First-principles data

Ge₃ZnO₄ (Pm, No. 6) by rVV10 -> mh* (harmonic average over directions) 0.727 m0, arithmetic mean of the Voigt and Reuss shear moduli 17.49 GPa, E_Hill 43.57 GPa, maximum phonon frequency at Γ (simulation cell) 605.0 cm⁻¹, ν_VRH 0.245
(110) LiTiFePt surface (F4̄3m, No. 216), thickness t = 8.3 Å by PBEsol -> net spin moment 0.31 Bohr magnetons per atom
(010) Ti₃In₂Se₆ surface (C2/m, No. 12), thickness t = 16.0 Å by r2SCAN -> mean distance to the closest neighbouring atom 2.613 Å, geometric slab thickness excluding atomic radii 14.98 Å, shortest nearest-neighbor distance 2.401 Å
ordered Sn₀.₃₇₅Ge₀.₃₇₅Si₀.₂₅ (R3m, No. 160), neutral Sn monovacancy (next to 1 Ge and 3 Sn), supercell size: 32 atoms, reference: pure elements by PBEsol -> defect formation enthalpy ΔHf 0.20 eV
ordered CsMg₀.₅Cd₀.₅P (P4̄m2, No. 115), neutral native Cs interstitial, supercell size: 24 atoms, reference: pure elements by r2SCAN -> defect formation enthalpy ΔHf 3.87 eV
HfPdSb (Pnma, No. 62), Sb-site Cd, on 1 of 8 sublattice sites by r2SCAN -> density of states within about 0.4 eV of the Fermi energy 0.399 states/eV per atom
Co2NiAl5 (R-3m), Cu substituting for Co, 25% Cu by r2SCAN -> lattice parameter a 2.723 Å, lattice constant c 51.50 Å, average nearest-neighbor distance at the 12-coordinate dopant site 2.628 Å, atomic volume change ΔΩ/Ω0 0.374 %
(101̄0) Pb₂CdSe₃ surface (P3̄m1, No. 164), thickness t = 7.3 Å by mBEEF -> calculated Eg (direct) 1.230 eV
Ti₂Ir₃Pt₃ (Pmmm, No. 47), neutral Ti monovacancy, cell size N_atoms = 32 by r2SCAN -> density of states within about 0.4 eV of the Fermi energy 0.528 states/eV per atom
Sc2H2ClBr3 (P3m1), neutral H vacancy (site 2 of 2), 32-atom cell by r2SCAN+D3(BJ) -> cell spin magnetic moment 1 μ_B, largest local spin magnetic moment μ_spin 0.150 μ_B
Y2SSe2 (Immm), (010) surface, 11.2 Å film by LDA (VWN) (remark: doubtful: it includes the strain energy of another functional's geometry) -> γ_surf 0.52 J/m^2
KLiZnO₂ (C2/m, No. 12), Zn-site Bi, on 1 of 6 sublattice sites by PBEsol -> cell spin magnetic moment 1 μ_B, largest local spin magnetic moment μ_spin 0.146 μ_B
CrF5 (Pbcm), V substituting for Cr, 1 in 4 by r2SCAN -> calculated width of the largest electronic gap close to EF 1.106 eV, calculated ε(lowest unoccupied) − ε(highest occupied) 0.601 eV
CaY2In9 (P4/mmm), Sn substituting for In (site 1 of 4), 1 in 18 by HSE06 -> substitutional energy 0.07 eV
ordered W₀.₂₅Mo₀.₇₅C (Pmn2₁, No. 31) by HSE06 -> density of states within about 0.4 eV of the Fermi energy 0.148 states/eV per atom
Pd₂Au₂Bi, film with its surfaces parallel to the (100) planes, about 14 Å thick, orientation given in the ordered crystal's axes, with silver in place of the outermost gold by r2SCAN -> work function φ 4.43 eV